Within CCSD(T) with measured sublimation enthalpies and rev-vdW-DF2's formation energy of the solid, the reaction 2 Ni(dmap)2(g) + 2 SiCl4(g) → Ni2Si(s) + 2 CH3N(CH3)CH2C(CH3)O(g) + 2 CH3NCH2(g) + SiCl2(g) + 3 C2H2(g) + 6 HCl(g) + 2 H2O(g) (dmap: 1-dimethylamino-2-propoxide) is found to have a ΔrH(298 K) of 14.74 eV.

Within ωB97M-V with measured sublimation enthalpies and rev-vdW-DF2's formation energy of the solid, the reaction 3 Mo(CO)6(g) + 4/3 SiH3Cl(g) → Mo3Si(s) + 1/3 SiCl4(g) + 18 CO(g) + 2 H2(g) (remark: this method missed its lab check) is found to have a ΔrH(298 K) of 5.01 eV.

Within CCSD(T) with measured sublimation enthalpies, the reaction Ir(EtCp)(CO)2(g) + 1/2 O3(g) → Ir(s) + cyclo[C(CHCH3)CHCHCHCH](g) + 2 CO(g) + 1/2 O2(g) + 1/2 H2O(g) is found to have a ΔrH(298 K) of 0.08 eV.

Within ωB97M(2) with measured sublimation enthalpies, the reaction Mo(CH2CHCH2)Cp(CO)2(g) + 3 CH3CH(CH3)OH(g) → Mo(s) + 3 CH3C(CH3)O(g) + 8/3 CH3CHCH2(g) + 2 CO(g) (remark: the same calculation in ωB97M-V missed its lab check) is found to have a ΔrH(298 K) of 1.81 eV.